{"formula": "thermal ALD cycle Ta(CH₃O)₅ → purge → SiH₂Cl₂ → purge for TaSi₂ on the Si-terminated (101̄2) surface of TaSi₂", "case": "doses: 10 Pa for 2 s then 100 Pa for 10 s, with 5 s purges", "xc": "a mean-field microkinetic model on RPBE//rev-vdW-DF2 (worse than guessing on published processes)", "remark": "this model missed its lab check; growth from the precursor alone may be false; the model has no sink for the precursor's carbon, so any that stays limits growth; saturation is unsure, as dense layers rebuild the surface; no growth of TaSi2; that may be false, as this functional puts deposition too far uphill", "net areal density of Si atoms added per cycle at 400 °C [atoms/nm²]": 0.00, "net areal density of Ta atoms added per cycle at 400 °C [atoms/nm²]": 0.00}